1. V6IrSn (space group Pm-3): r2SCAN net magnetization 0.00 μB/atom
2. Ba16PtW7O40 (space group Cm): HSE06 (remark: the magnetic order is undecided) net magnetization 0.03 μB/atom